{"compound": "c-silicon", "system": "Au_Si–Cr_i, charge +1, spin 1, about C3v symmetry, nucleus: Si with 4 Si at 2.35 to 2.36 Å, 8.21 Å from the atom with the most spin, mean of 3 alike", "method": "r2SCAN on HSE06 geometries", "remark": "may be spin-contaminated; the isotropic part lacks core polarization", "Fermi-contact hyperfine coupling a for silicon-29 [MHz]": 7.60, "anisotropic ²⁹Si hyperfine constant b (A∥ = a + 2b) [MHz]": 2.07}
{"compound": "clean Ti(0001)", "system": "ordered monolayer of the thiol C18H38S (R-SH → RS* + ½ H2, R = octadecyl), packing density 4.49 molecules/nm², 1 per supercell", "method": "r2SCAN+rVV10 on rev-vdW-DF2 geometries", "remark": "not checked against measurements; r2SCAN+rVV10's magnetism here may be an artefact; without spin, though the layer may be magnetic", "grafting energy per molecule from the vapour onto the ungrafted surface (favourable when negative) [eV]": -4.47}
{"compound": "freestanding HfO2 membrane with (011) faces and 3 cation layers, derived from the centrosymmetric Pbcn polymorph", "system": "pristine surface, indexed using lattice parameters 4.9, 5.7 and 5.2 Å", "method": "PBEsol on r2SCAN+rVV10 geometries", "remark": "not checked against measurements; it may have no barrier to the lower form; only metastable", "surface energy per unit area (mean of both faces) [J m-2]": 1.8, "relative energy with the bulk monoclinic (P21/c) phase set to zero [meV per cation]": 1580.4, "abs. face-to-face vacuum-level offset [eV]": 0.14}
{"compound": "clean Co(0001)", "system": "Cl atom (bonded to 3 Co of the surface; one of 3 alike) of reacted PCl3 (split into P (on Co) and 3 × Cl (on Co)), θ = 1.19 nm⁻²", "method": "r2SCAN ΔSCF on r2SCAN+rVV10 geometries", "remark": "its lab check passed, but had no case like this; other products may be lower", "Cl 2p3/2 binding energy (referenced to the Fermi level, calibrated to one measured line) [eV]": 198.58}
{"compound": "Al7BN8", "space_group": "No. 8", "system": "C_Al center, ordered alloy, Wyckoff position 4b, coordinated by 4 N at an average distance of 1.90 Å", "method": "DD-RSH-CAM", "remark": "a charge may not be stable; the carriers may be the host's own; a further charge may be stable; this method missed its lab check", "lowest stable charge state [e]": -5}
{"compound": "amorphous SiO2 surface with an F coverage of 4.1 nm⁻²", "system": "etch step (*O)SiF3 + F(g) → *O• + SiF4(g) (F• breaking the last Si-O back bond, from the Si side; once the site has reacted with 2 HF), one Si at the site coordinated before the step to F at 1.56, 1.57 and 1.57 Å and O at 1.60 Å, 1.45 nm² simulation cell", "method": "RPBE//r2SCAN+rVV10", "remark": "not checked against measurements; one patch of a glass that a learned potential made; one site of one small amorphous model; the surface is metastable, as it has a lower form", "energy of adsorption before the reaction step (negative if bound) [eV]": -0.01, "overall reaction energy, separated reactants to separated products [eV]": -1.31, "ΔE_rxn (separated reactants → adsorbed products, before desorption) [eV]": -0.96, "desorption energy of the volatile product [eV]": -0.35}
{"compound": "V_O near the a-La2O3/a-SiO2 interface", "system": "4-coordinated site (all La) in amorphous La2O3, 4.9 Å away from interface 1", "method": "HISS", "remark": "one site in one model; shallow levels aren't counted; includes a wider rearrangement of the stack; the carrier is trapped on other atoms nearby; a lower structure may be missing", "stable charge state at the VBM of amorphous La2O3 [e]": 2, "stable charge state with the Fermi level at the conduction band minimum of a-La2O3 [e]": -2}
{"compound": "β-Si3N4(0001) with 6.0 surface NH2 and 6.0 surface NH species per square nanometre", "system": "reaction N-H* + MnCp2 → N-Mn(C5H5)* + CpH (first ligand exchange), surface supercell of 1.50 nm²", "method": "transition-state theory on r2SCAN+rVV10", "remark": "this method missed its lab check on barriers", "log10 of the rate coefficient in s⁻¹ for crossing the barrier out of the adsorbed state at 100 °C": -2.8, "log10 of the rate coefficient in s⁻¹ for crossing the barrier out of the adsorbed state at 200 °C": 0.5, "log10 of the rate coefficient in s⁻¹ for crossing the barrier out of the adsorbed state at 300 °C": 2.7, "log10 of the rate coefficient in s⁻¹ for crossing the barrier out of the adsorbed state at 400 °C": 4.2}
{"compound": "HCO on Ru(10-15) with 5.9 preadsorbed C2H5 per nm²", "system": "A = 1.35 nm²", "method": "rev-vdW-DF2", "remark": "the layer rearranges into a higher form than its reference, and a lower one may exist; the layer has a lower arrangement that the search missed; the search may have missed a lower arrangement of the layer", "q_ads (Bader) [e]": -0.82, "adsorption-induced work function change [eV]": 0.11, "highest harmonic wavenumber of the adsorbate [cm^-1]": 1929}
{"compound": "bond cleavage in SiH3Cl* giving SiH3* + Cl* on Si-terminated C54-TiSi2(111) after preadsorption of 5.9 I atoms nm⁻²", "system": "A = 1.36 nm²", "method": "rev-vdW-DF2", "remark": "this method missed its lab check on clean surfaces' barriers; the layer has a lower arrangement that the search missed; the surface itself rearranges; the path may rise further; only an estimate, as no saddle converged", "activation energy from the adsorbed reactant [eV]": 0.58, "transition-state level on the energy profile, with the gas-phase reactant as zero [eV]": 0.25}
{"compound": "reaction Ir(EtCp)(chd)* → Ir(cyclo[CH2CHCHCHCHCH])(EtCp)* + H* on Ir(111) precovered with 5.0 O per nm²", "system": "1.61 nm² cell, chd: 1,3-cyclohexadiene", "method": "harmonic transition-state theory on optB88-vdW//rev-vdW-DF2", "remark": "the same calculation in rev-vdW-DF2 missed its lab check on clean surfaces' barriers; any barrier to entering the layer is left out; may be too fast, as any rise to the separated fragments isn't counted", "log10 of the reactive sticking probability at 300 °C, assuming no blocking by the layer": 0.0}
{"compound": "clean (110) face of GaAs", "system": "reaction Zn(C2H5)2(g) → ZnC2H5* + C2H5* (dissociative adsorption; ZnC2H5 goes to the As atom and C2H5 to the Ga atom) at two top atoms that face each other across a trough (bare Ga and bare As), surface supercell of 1.35 nm²", "method": "r2SCAN+rVV10", "R(Zn-As) in the transition-state geometry, new bond [Å]": 2.76, "R(C-Ga) in the transition-state geometry, new bond [Å]": 2.24, "TS bond length of the Zn–C bond that is cleaved [Å]": 2.09, "lower bound on the magnitude of the imaginary frequency at the transition state [cm^-1]": 275}